Simulation summary

| Compound | Space group | Theory | Remark | Bulk modulus [GPa] |
|---|---|---|---|---|
| NaIn₃P₂Se₂ | P4̄m2, no. 115 | MACE-MPA-0 (machine-learned potential) | - | 38 |
| Ga₂TaNbO₈ | P2, no. 3 | HSE06 hybrid DFT | - | 221 |
| ZrSi | Fm3̄m, no. 225 | DFT (PBEsol) | - | 121 |
| α-NaFeO2-type SrHfN₂ | - | DFT (PBEsol) | - | 170 |
| Mo4B2SnGe | P-6m2 | PET-MAD-S 1.6 (machine-learned potential) | - | 185 |
| Zr3P4 | I-43d | DFT (PBEsol) | - | 144 |
| Ti₂Ni₅Pd | C222, no. 21 | DFT (PBEsol) | doubtful: it relaxed to a cell whose proportions differ from the given one's by over 8% | 210 |
| TiNbPt6 | P4/mmm | DFT (PBEsol) | - | 272 |
| Pb₂ZnSnSe₄ | P2/m, no. 10 | PET-OMAD-S (machine-learned potential) | - | 54 |
| ScNbS₄ | P2/c, no. 13 | SevenNet-l3i5 (machine-learned potential) | - | 65 |
| CoNiSn4 | R-3m | HSE12s | - | 101 |
| Ca₂EuZn₂Ga | I4/mmm, no. 139 | DFT (PBEsol) | - | 40 |